Calculated properties

- orthorhombic V<sub>2</sub>MoB<sub>4</sub> [Immm, no. 71], (100)-oriented surface, 6.0 Å thin film: DFT-r2SCAN vacuum work function 4.7 eV